Calculated properties

According to PBEsol, the (010) surface of RbVCl6 (C2/m) (17.2 Å film) has a valence band maximum below the vacuum level of 7.1 eV.
According to r2SCAN, neutral interstitial O in Ca6PtO8 (Fm-3m, no. 225) (periodic cell with 30 atoms) has a median photon energy hν for optical transitions of 8.417 eV.